First-principles data

DFT (PBEsol) run on YInSi2O7 (space group C2) finished: polycrystalline shear wave velocity = 3.615 km/s, elastic Debye temperature θD = 520.0 K
PET-OMat-S (machine-learned potential) run on CdAlCrS4 (space group Imma) finished: polycrystalline shear wave velocity = 2.845 km/s, elastic Debye temperature θD = 351.4 K
MACE-MPA-0 (machine-learned potential) run on Ga₂TeSSe (space group Cc) finished: polycrystalline shear wave velocity = 1.972 km/s, elastic Debye temperature θD = 216.1 K
EAM (force field) run on L12 Ag₃Au finished: polycrystalline shear wave velocity = 1.634 km/s, elastic Debye temperature θD = 213.9 K
r2SCAN+D3(BJ)-ATM run on ZrTa3C4 (space group Pm-3m) finished: polycrystalline shear wave velocity = 4.332 km/s, elastic Debye temperature θD = 632.1 K
PET-OMat-S (machine-learned potential) run on Hg₄SeTe₂S (space group Pm) finished: polycrystalline shear wave velocity = 1.338 km/s, elastic Debye temperature θD = 139.9 K
MACE-MPA-0 (machine-learned potential) run on Ag₂AlGaSe₄ (space group I-4) finished: polycrystalline shear wave velocity = 1.773 km/s, elastic Debye temperature θD = 201.4 K
PET-OMat-S (machine-learned potential) run on Ta3Nb3C2N4 (space group Cm) finished: polycrystalline shear wave velocity = 3.895 km/s, elastic Debye temperature θD = 565.7 K
PET-OMat-S (machine-learned potential) run on Hf2ZrCN2 (space group Pm) finished: polycrystalline shear wave velocity = 3.689 km/s, elastic Debye temperature θD = 530.1 K
MACE-MPA-0 (machine-learned potential) run on CdHgIn2Al2O8 (space group Pm) finished: polycrystalline shear wave velocity = 2.334 km/s, elastic Debye temperature θD = 335.1 K
PET-OMAD-S+D3(BJ) (machine-learned potential) run on ScGa₂In₃N₆ (space group C2/m) finished: polycrystalline shear wave velocity = 3.676 km/s, elastic Debye temperature θD = 547.5 K
PET-OMAD-S (machine-learned potential) run on K4Na4Si3GeAs8 (space group C2) finished: polycrystalline shear wave velocity = 1.701 km/s, elastic Debye temperature θD = 189.4 K
DFT (r2SCAN) run on Ru₃RhAl₄ (space group Im-3m) finished: polycrystalline shear wave velocity = 3.815 km/s, elastic Debye temperature θD = 534.5 K
MACE-MPA-0 (machine-learned potential) run on YInAl6O12 (space group P1) finished: polycrystalline shear wave velocity = 4.080 km/s, elastic Debye temperature θD = 608.6 K
PET-MAD-S 1.6 (machine-learned potential) run on Li₄La₄SiGe₅ (space group Cm) finished: polycrystalline shear wave velocity = 2.695 km/s, elastic Debye temperature θD = 318.5 K
PET-MAD-S 1.6 (machine-learned potential) run on PbSi5Ge4C2 (space group Cm) finished: polycrystalline shear wave velocity = 3.352 km/s, elastic Debye temperature θD = 417.6 K
rigid-ion Morse (force field) run on Ba₃SrSn₄O₁₂ (space group Im-3m) finished: polycrystalline shear wave velocity = 3.623 km/s, elastic Debye temperature θD = 498.2 K
PET-OMat-S (machine-learned potential) run on Mo6AlPt (space group Pm-3) finished: polycrystalline shear wave velocity = 2.886 km/s, elastic Debye temperature θD = 385.8 K
PET-OMat-S (machine-learned potential) run on Li₄Se₃S (space group P3m1) finished: polycrystalline shear wave velocity = 2.054 km/s, elastic Debye temperature θD = 257.9 K
DFT (PBEsol) run on Ca6AsNSb2 (space group Fm-3m) finished: polycrystalline shear wave velocity = 3.045 km/s, elastic Debye temperature θD = 336.4 K
SevenNet-0 (machine-learned potential) run on Mg₃Zn₂CdS₃Se₃ (space group P31m) finished: polycrystalline shear wave velocity = 2.270 km/s, elastic Debye temperature θD = 261.6 K
DFT (PBEsol) run on AlGa2N3 (space group Cmc21) finished: polycrystalline shear wave velocity = 4.607 km/s, elastic Debye temperature θD = 684.1 K
SevenNet-0 (machine-learned potential) run on Sc₂AlGaSiO₈ (space group Cm) finished: polycrystalline shear wave velocity = 3.823 km/s, elastic Debye temperature θD = 578.8 K
DFT (PBEsol) run on Cd3ZnSe4 (space group Cm) finished: polycrystalline shear wave velocity = 1.773 km/s, elastic Debye temperature θD = 198.6 K